According to PBEsol, layered hexagonal (held flat) AlN with Sc on 4.17% of the cation sites (stress-free, one quasi-random Al46Sc2N48 cell) has a lattice constant a of 3.319 Å and a c-axis lattice parameter of 4.156 Å.

According to PBEsol (partly with r2SCAN force constants) + T-matrix and Boltzmann transport, La on In's site in ZnInGaO4 (R3m) (ordered model, neutral, 1e20 defects/cm³) (remark: the same calculation in r2SCAN missed its lab check; the real, disordered material conducts heat much less well) has a mean phonon-defect scattering rate at 0.5 THz (force-constant perturbation only) of 0.0085 ns⁻¹, a mean phonon-defect scattering rate at 1 THz (force-constant perturbation only) of 0.14 ns⁻¹, a mean phonon-defect scattering rate at 1.5 THz (force-constant perturbation only) of 1.1 ns⁻¹, a mean phonon-defect scattering rate at 2 THz (force-constant perturbation only) of 39 ns⁻¹, a mean phonon-defect scattering rate at 3 THz (force-constant perturbation only) of 21 ns⁻¹ and a mean phonon-defect scattering rate at 4 THz (force-constant perturbation only) of 33 ns⁻¹.

At the a collision-limit estimate on ωB97M-V//PBE0-D3(BJ) level, the gas-phase reaction AlEt3(AsH3) → AlEt3 + AsH3 (remark: not checked against measurements; at the collision or kT/h limit) shows a log10 of an upper bound on the high-pressure rate constant in s⁻¹ at 200 °C of 13.0.

At the HSE06 on r2SCAN+rVV10 geometries level, La/Ga co-doped CaTiO3 perovskite (4 La replacing Ca and 4 Ga replacing Ti per 8 f.u.) (one special quasirandom structure, stress-free, space group P1) (remark: not checked against measurements) shows a computed energy band gap of 4.23 eV.

At the ωB97M-V/SMD//B3LYP-D4 level, aqueous-phase Ge–H bond breaking induced by HF2⁻ in the Ge(SiH3)2(OH)–H cluster representing SiGe (3 more waters included explicitly, 1 mol dm⁻³ etchant, proceeds directly with no adduct) (remark: this method missed its lab check; ωB97M-V's barriers for Ge and SiGe are far above those from measured etch rates) shows an effective activation Gibbs energy at 25 °C (maximum rise above the lowest preceding minimum, reactants included) of 109.3 kJ mol⁻¹, a log10 of the reaction rate per bond in 1/s from the Eyring equation at 25 °C with 1 M etchant of -6.4 and a log_10 of the per-bond second-order Eyring rate constant (M⁻¹ s⁻¹) at 25 °C in the dilute limit of -6.4.

At the r2SCAN level, substitutional hydrogen on an oxygen site, H_O, in amorphous indium gallium zinc oxide (In:Ga:Zn = 1:1:2) (total charge -1, r(H–Zn) = 1.58 Å, r(H–Ga) = 1.72 Å, r(H···O) = 2.54 Å to the nearest O) (remark: a learned potential made the glass; this method's wavenumbers just missed their lab check) shows a highest harmonic wavenumber of H of 1867 cm^-1 and a Bader charge of the hydrogen atom of -0.45 e.

According to PBEsol on HSE06 geometries, the nickel interstitial in 4H-SiC (#186) (4H polytype, charge +1, spin 1/2, about Cs symmetry, nucleus: Ni with 4 C at 1.90 to 2.07 Å and 6 Si at 2.22 to 2.37 Å, part of the defect and with the most spin) (remark: transition-metal guests' couplings missed their lab check; much of the isotropic part may be the PAW potential's error; the orbital term is left out, and may be large) has a Fermi contact term for ⁶¹Ni of 20.8 MHz.

At the optB88-vdW//rev-vdW-DF2 level, the reaction Mo(N(CH3)2)3N* + H* → Mo(N(CH3)2)2N* + HN(CH3)2* on Mo/N-terminated β-Mo2N(001) (remark: this method puts whole depositions too far uphill) shows a reaction energy relative to isolated adsorbed species, without coadsorbate interactions of -0.17 eV.

At the r2SCAN level, a complex of the hydrogen interstitial and nitrogen substituting for oxygen in monoclinic HfO2 (3-coordinate O site, mean O–Hf bond length 2.08 Å, spin-only moments 1 μB (charge +3) and 0 μB (charge +2), charge +2 in a higher-lying local minimum) (remark: one charge is never the lowest (negative U); it has rearranged away from the named sites; the pair isn't bound at some charges; from an extrapolated curve; such values missed their lab check) shows a reorganization energy in charge state +3, from the optimized geometry of charge state +2 of 1.56 eV and a dimensionless Huang–Rhys coupling constant S for the defect relaxing in charge state +3 from its charge +2 geometry of 61.

According to RPBE//rev-vdW-DF2, SiC adsorbed at the Si-terminated (011) face of MnP-structured RhSi, with axes b < a < c (remark: the same calculation in rev-vdW-DF2 missed its lab check; the surface itself rearranges) has a formation energy relative to CH4(g), SiH4(g) and H2(g) of 3.08 eV.

At the B2GP-PLYP-D3(BJ)//ωB97X-D3(BJ) level, the gas-phase dissociative ionization e⁻ + HfEt(NMe2)3 → HfEt(NMe2)2 + NMe2⁺ + 2 e⁻ (remark: not checked against measurements; a ground state's spin is unsure; the ion is taken intact, though it has a lower isomer) shows a thermodynamic threshold energy at 0 K of 13.14 eV.

According to rev-vdW-DF2, P-doped Mo(111) (one substitutional dopant, site 2.5 Å below the surface) has a height of P relative to the top atomic plane of the clean surface of -2.68 Å, an off-center displacement of P of 0.23 Å, a nearest P–Mo separation of 2.36 Å, a Bader effective charge of P of -0.79 e and a maximum displacement of the host atoms of 0.33 Å.